At the rev-vdW-DF2 level, IrO(CH<sub>2</sub>CHCHCH<sub>2</sub>)* → Ir(CH<sub>2</sub>CHCHCH<sub>2</sub>)* + O* on Ir(100) shows an Ir-O bond length in the transition state (breaking bond) of 2.68 Å, an abs(ν<sub>imag</sub>) at the TS, rigid slab of 143 1/cm, a net charge on the adsorbate at the saddle point (Bader partitioning) of -0.85 e and a ZPE(TS) − ZPE(reactant state) of -0.03 eV.